Relaxed structures from a DFT study of the reaction NiCp(NO)* → Ni(NO)* + (Cp)* on Al/Ni-terminated NiAl(110) precovered with 22.4 Ni per nm²

They can include metastable forms and reference structures, such as a clean host or a free molecule. Learned potentials proposed many of the starting structures, and made any amorphous part.

A slab (Al32Ni53, net moment 8.2 μB), relaxed in rev-vdW-DF2 with the first 32 atoms held:
85
Lattice="9.9787 0 0 -3.3262 9.408 0 0 0 25" pbc="T T F"
Ni 0 0 6
Al 2.495 0 6
Ni 4.989 0 6
Al 7.484 0 6
Al -0.832 2.352 6
Ni 1.663 2.352 6
Al 4.158 2.352 6
Ni 6.652 2.352 6
Ni -1.663 4.704 6
Al 0.832 4.704 6
Ni 3.326 4.704 6
Al 5.821 4.704 6
Al -2.495 7.056 6
Ni 0 7.056 6
Al 2.495 7.056 6
Ni 4.989 7.056 6
Al 0.832 1.176 8.037
Ni 3.326 1.176 8.037
Al 5.821 1.176 8.037
Ni 8.316 1.176 8.037
Ni 0 3.528 8.037
Al 2.495 3.528 8.037
Ni 4.989 3.528 8.037
Al 7.484 3.528 8.037
Al -0.832 5.88 8.037
Ni 1.663 5.88 8.037
Al 4.158 5.88 8.037
Ni 6.653 5.88 8.037
Ni -1.663 8.232 8.037
Al 0.832 8.232 8.037
Ni 3.326 8.232 8.037
Al 5.821 8.232 8.037
Al 4.172 2.412 10.032
Ni 6.667 2.363 9.992
Al 5.763 4.682 10.026
Ni -3.307 9.378 10.044
Al -0.814 9.384 10.012
Ni 5.011 0.01 10.068
Al 7.53 0.032 10.067
Al 9.149 2.311 10.078
Ni 1.674 2.381 10.087
Al 0.801 4.704 10.085
Ni 3.261 4.7 10.108
Ni 8.299 4.69 10.074
Al -2.47 7.037 10.081
Ni 0.001 7.045 10.133
Al 2.47 7.08 10.091
Ni 4.986 7.064 10.062
Ni 3.351 1.209 11.852
Ni 6.505 5.798 11.947
Al 0.88 1.107 12.033
Al 5.847 1.252 12.004
Ni -0.014 3.462 12.023
Al 7.47 3.492 12.027
Ni -1.488 8.245 12.048
Ni 3.428 8.34 12.015
Ni 4.95 3.574 12.143
Ni 1.525 5.904 12.079
Al 4.02 5.939 12.057
Al 5.928 8.153 12.094
Ni 8.367 1.14 12.266
Al 2.436 3.458 12.349
Al -0.984 5.754 12.274
Al 0.964 8.399 12.315
Ni 7.412 6.996 13.887
Ni 2.394 0.576 13.995
Ni 4.426 1.644 13.978
Ni 6.605 2.456 13.976
Ni 2.996 5.079 14.025
Ni 0.075 6.964 13.966
Ni 2.492 7.284 14.008
Ni -3.102 9.245 14.023
Ni 6.267 0.187 14.112
Ni 0.584 2.146 14.122
Ni 8.718 3.431 14.138
Ni 0.744 4.633 14.098
Ni 6.877 4.753 14.079
Ni 5.079 6.128 14.106
Ni 4.774 8.308 14.142
Ni 2.614 2.921 14.74
Ni 4.813 3.831 14.661
Ni 8.417 1.169 14.754
Ni 0.905 8.884 14.929
Ni -1.223 5.55 15.194
Ni -1.326 8.156 15.451
